Simulation summary

Ti3HfCN3 (Amm2), neutral N vacancy (next to 1 Hf and 5 Ti), 32-atom cell by r2SCAN+SOC => DOS near EF (about ±0.4 eV) 0.364 states/eV per atom
FeNb2S6, sheet by vdW-DF-C09 => DOS near EF (about ±0.4 eV) 0.418 states/eV per atom, spin polarisation in the vicinity of the Fermi level -57.10 %, maximum local spin moment 2.163 μ_B
Hf₇C₃ (R3̄m), Nb dopant on a Hf site (site 2 of 4), substituted fraction x = 1/28 by PBEsol => DOS near EF (about ±0.4 eV) 0.587 states/eV per atom
V2Ru3Ir3 (P-6m2), neutral V-on-Ru antisite, 24-atom cell by r2SCAN => DOS near EF (about ±0.4 eV) 0.805 states/eV per atom
Sc3RuCoGa4 (P-6) by r2SCAN+rVV10 => DOS near EF (about ±0.4 eV) 0.527 states/eV per atom
Ti₄Rh₃ (R3̄), neutral Rh antisite on the Ti site (next to 7 Rh and 1 Ti), 28 atoms per supercell by PBEsol => DOS near EF (about ±0.4 eV) 0.980 states/eV per atom
Mn₃FeSi₄ (R3), neutral Fe antisite on the Si site (next to 1 Fe, 6 Mn and 6 Si), 32 atoms per supercell by r2SCAN => DOS near EF (about ±0.4 eV) 0.449 states/eV per atom, spin polarisation in the vicinity of the Fermi level -31.05 %, total spin moment per cell 34.4 μ_B, maximum local spin moment 2.941 μ_B
W₃VS₇Te (P1) by r2SCAN+D3(BJ) (remark: doubtful) => DOS near EF (about ±0.4 eV) 0.303 states/eV per atom
rock-salt InSe (Fm-3m), V substituting for In, 6.25% V by PBEsol => DOS near EF (about ±0.4 eV) 0.409 states/eV per atom, spin polarisation in the vicinity of the Fermi level 0.28 %, total spin moment per cell 2.523 μ_B, maximum local spin moment 2.139 μ_B
Co6PdPt3Ni6 (Fmm2) by PBEsol => DOS near EF (about ±0.4 eV) 1.256 states/eV per atom, spin polarisation in the vicinity of the Fermi level -62.83 %, maximum local spin moment 1.809 μ_B, alloy formation enthalpy from the Pmmm parent compounds Co₃Pt₂Ni₃ and Co₃Pd₂Ni₃ -1.992 meV/atom
CaMgAgAu₄ (I4̄m2) by r2SCAN => DOS near EF (about ±0.4 eV) 0.294 states/eV per atom, alloy formation enthalpy from the I4̄m2 parent compounds CaMgAg₅ and CaMgAu₅ -51.04 meV/atom
SrRu₂GeP (I4mm), neutral interstitial Ge, 25 atoms per supercell by HSE06 => DOS near EF (about ±0.4 eV) 0.246 states/eV per atom